compound, symmetry, case, method, computed min. direct gap [eV], measured
tetragonal strontium magnesium tungstate(100) surface, -, 11.1 Å thick, DFT (PBEsol), 1.881, "bulk Sr2MgWO6 (I4/m): optical gap = 3.6 eV (onset of absorption, approximate)"
Cd2HgSeTe2, P3m1, "(11-20) surface, 6.8 Å film", r2SCAN meta-GGA, 1.367, -
Heusler Ru2TiSn, Fm-3m, -, r2SCAN meta-GGA, 0.231, -
Bi3SbTe6, Pm, "sheet, 1 layer", PBE+D3(BJ), 1.165, -
InGaAl2P4(11-20) surface, P3m1, 9.8 Å thick, HSE06@PBE, 2.408, -
beryllium chloride, P-3m1, -, PBE+D3(BJ), 6.277, -
wurtzite magnesium telluride(10-10) surface, P6_3mc, 11.9 Å thick, SCAN, 3.007, "bulk MgTe (β, wurtzite, P63mc): band gap = 3.49 eV (direct)"
α-lithium aluminum oxide(11-20) surface, R-3m, 5.7 Å thick, HSE06@PBE, 5.168, -